NiCoFe2 in I-4m2, tetragonal
functional: revPBE
net magnetization: 1.8 μB per atom